First-principles data

Crystal & Symmetry & System & Functional & Remark & Result \\
\hline
CaTi11B24 & R-3m & dilute Ca solute & r²SCAN & - & heat of solution of the dopant 0.79 eV; heat of solution of the dopant at saturation 1.96 eV; change of volume by one atom of the dopant 8.0 Å³ \\
CaY$_{15}$Si$_{16}$ & Cmm2, #35 & dilute Ca solute & r²SCAN & - & heat of solution of the dopant -0.83 eV; heat of solution of the dopant at saturation 0.20 eV; change of volume by one atom of the dopant 2.6 Å³; binding energy of the dopant with a vacancy 0.09 eV \\
ordered Zr$_2$Sn$_{0.125}$Si$_{0.875}$ & I422, #97 & dilute Sn solute & r²SCAN & - & heat of solution of the dopant -1.20 eV; heat of solution of the dopant at saturation 0.61 eV; change of volume by one atom of the dopant 10.6 Å³; binding energy of the dopant with a vacancy 0.13 eV \\
Hf$_{24}$MnGe$_{15}$ & Imm2, #44 & dilute Mn solute & r²SCAN & with the Mn on Hf & heat of solution of the dopant 0.41 eV; heat of solution of the dopant at saturation 0.77 eV; change of volume by one atom of the dopant -4.9 Å³; binding energy of the dopant with a vacancy 0.44 eV \\
W$_7$Mo$_{24}$Fe & Fm-3m, #225 & dilute Fe solute & r²SCAN & - & heat of solution of the dopant 0.60 eV; heat of solution of the dopant at saturation 0.60 eV; change of volume by one atom of the dopant -3.1 Å³; binding energy of the dopant with a vacancy 0.06 eV \\
OsPt$_{15}$Si$_8$ & F-43m, #216 & dilute Os solute & r²SCAN & - & heat of solution of the dopant -0.03 eV; heat of solution of the dopant at saturation 0.12 eV; change of volume by one atom of the dopant -1.5 Å³; binding energy of the dopant with a vacancy -0.15 eV \\
MoPt$_{15}$B$_{16}$ & Cm, #8 & dilute Mo solute & r²SCAN & - & heat of solution of the dopant 0.22 eV; heat of solution of the dopant at saturation 1.57 eV; change of volume by one atom of the dopant -0.9 Å³; binding energy of the dopant with a vacancy 0.26 eV \\
PdCu$_{24}$Al$_7$ & Imm2, #44 & dilute Pd solute & r²SCAN & with the Pd on Cu & heat of solution of the dopant -0.85 eV; heat of solution of the dopant at saturation 0.35 eV; change of volume by one atom of the dopant 3.8 Å³; binding energy of the dopant with a vacancy 0.11 eV \\
Ag$_{24}$InSn$_7$ & Imm2, #44 & dilute In solute & r²SCAN & - & heat of solution of the dopant -0.28 eV; heat of solution of the dopant at saturation -0.03 eV; change of volume by one atom of the dopant -2.1 Å³; binding energy of the dopant with a vacancy -0.03 eV \\
W$_{15}$Ru$_{48}$Ir & Fmm2, #42 & dilute Ir solute & r²SCAN & with the Ir on Ru & heat of solution of the dopant -0.82 eV; heat of solution of the dopant at saturation 0.01 eV; change of volume by one atom of the dopant 0.4 Å³; binding energy of the dopant with a vacancy 0.02 eV \\